Simulation summary

crystal & system & theory & remark & result \\
\hline
anatase TiO$_2$ (I41/amd) with a 3.12% F fraction on the O sublattice (1.8×10²¹ cm⁻³) & non-SOC calculation, ordered array of neutral impurities, host at its undoped r2SCAN lattice constants & TASK on r2SCAN geometries & not checked against measurements & ε$_F$ − ε$_c$ 0.422 eV \\
In-doped MgZnO$_2$ (Pmc2₁), 12.5% In_Mg, 2.6×10²¹ cm⁻³ & ordered alloy, periodically repeated neutral dopants, lattice constants fixed at the undoped r2SCAN values, no SOC & TASK on r2SCAN geometries & not checked against measurements & Fermi energy measured from the bottom of the conduction band for rigid filling of the undoped host bands with as many electrons 1.484 eV; g(E$_F$) of the undoped host in the rigid-band model at equal electron concentration 3.4e+21 per eV per cm³ \\
Zn2SnO4 (P4122) with Ti on 6.25% of the Zn sites (1.5×10²¹ cm⁻³) & periodic array of neutral dopants, site beside 6 O, at the undoped r2SCAN lattice, site symmetry 2, no spin-orbit coupling & r²SCAN & not checked against measurements & Fermi energy measured from the bottom of the conduction band for rigid filling of the undoped host bands with as many electrons 1.380 eV; g(E$_F$) of the undoped host in the rigid-band model at equal electron concentration 2.2e+21 per eV per cm³ \\
BAs (F-43m) at a substitutional Ge doping level of 5.7×10²⁰ cm⁻³ (B-site dopant fraction x = 1.56%) & non-SOC calculation, ordered array of neutral impurities, host at its undoped r2SCAN lattice constants & HSE06 on r2SCAN geometries & not checked against measurements & ε$_F$ − ε$_c$ for the undoped host with a jellium background at matched electron concentration 0.206 eV \\
InSb (F-43m) at a substitutional Te doping level of 4.5×10²⁰ cm⁻³ (Sb-site dopant fraction x = 3.12%) & periodic dopant array, charge state q = 0, cell fixed to the undoped r2SCAN+rVV10 lattice, no SOC & LAK on r2SCAN geometries & not checked against measurements; the sampled k-points may miss some valleys & ε$_F$ − ε$_c$ for the undoped host with a jellium background at matched electron concentration 0.859 eV \\
P-4m2 Si$_3$Ge with 1.9×10²⁰ As atoms/cm³ occupying 0.521% of the Si positions & chemically ordered alloy, neutral supercell dopants, site coordinated by 2 Si + 2 Ge, host r2SCAN lattice constants, mm2 site symmetry, SOC neglected & LAK on r2SCAN geometries & not checked against measurements; another form is close in energy, and other methods may prefer it; the sampled k-points may miss some valleys & ε$_F$ − ε$_c$ 0.194 eV \\
2H polytype of WS$_2$ (P63/mmc) with iodine replacing 6.25% of the sulfur (2.3×10²¹ dopant atoms per cm³) & ordered uncharged dopants in a bulk layered crystal, r2SCAN+rVV10-optimized lattice of the undoped material, spin-orbit effects ignored & r2SCAN on r2SCAN+rVV10 geometries & not checked against measurements; the sampled k-points may miss some valleys & ε$_F$ − ε$_c$ for the undoped host with a jellium background at matched electron concentration 0.271 eV \\
Zn2SnO4 (P4122) with H on 1.56% of the O sites (7.7×10²⁰ cm⁻³) & periodic array of neutral dopants, site beside 3 Zn and 1 Sn, at the undoped r2SCAN lattice, site symmetry 1, no spin-orbit coupling & TASK on r2SCAN geometries & not checked against measurements; the Fermi level is uncertain & ε$_F$ − ε$_c$ 0.732 eV \\
BP (F-43m) with Si on 1.56% of the B sites (6.7×10²⁰ cm⁻³) & periodic array of neutral dopants, at the undoped r2SCAN lattice, no spin-orbit coupling & TASK on r2SCAN geometries & not checked against measurements & Fermi energy measured from the bottom of the conduction band for rigid filling of the undoped host bands with as many electrons 0.199 eV; g(E$_F$) of the undoped host in the rigid-band model at equal electron concentration 4.9e+21 per eV per cm³ \\
anatase TiO$_2$ (I41/amd) with a 3.12% H fraction on the O sublattice (1.8×10²¹ cm⁻³) & non-SOC calculation, ordered array of neutral impurities, host at its undoped r2SCAN lattice constants & TASK on r2SCAN geometries & not checked against measurements; the Fermi level is uncertain & ε$_F$ − ε$_c$ 0.405 eV \\
BAs (F-43m) with 6.25% of the B atoms replaced by Sn (2.3×10²¹ cm⁻³) & non-SOC calculation, ordered array of neutral impurities, host at its undoped r2SCAN lattice constants & HSE06 on r2SCAN geometries & not checked against measurements & Fermi energy measured from the bottom of the conduction band for rigid filling of the undoped host bands with as many electrons 0.450 eV; g(E$_F$) of the undoped host in the rigid-band model at equal electron concentration 9.2e+21 per eV per cm³ \\
In$_2$O$_3$ (space group Ia-3) with 6.25% of the In atoms replaced by P (1.9×10²¹ cm⁻³) & neutral dopant in a periodic supercell, site coordinated by 6 O, undoped r2SCAN lattice parameters, site symmetry 2, without SOC & LAK on r2SCAN geometries & not checked against measurements; the host is distorted throughout the cell & ε$_F$ − ε$_c$ for the undoped host with a jellium background at matched electron concentration 2.288 eV \\
Zn$_2$SnO$_4$ (P$_{4122}$) with 6.25% Hf substitution for Zn (1.5×10²¹ cm⁻³) & neutral dopant in a periodic supercell, site coordinated by 6 O, undoped r2SCAN lattice parameters, site symmetry 2, without SOC & TASK on r2SCAN geometries & not checked against measurements; another form is close in energy, and other methods may prefer it & ε$_F$ − ε$_c$ 1.736 eV \\
CdTe (F-43m) with Br on 6.25% of the Te sites (9.0×10²⁰ cm⁻³) & periodic array of neutral dopants, at the undoped r2SCAN+rVV10 lattice, no spin-orbit coupling & HSE06 on r2SCAN geometries & not checked against measurements & Fermi energy measured from the bottom of the conduction band for rigid filling of the undoped host bands with as many electrons 1.191 eV; g(E$_F$) of the undoped host in the rigid-band model at equal electron concentration 4.8e+21 per eV per cm³ \\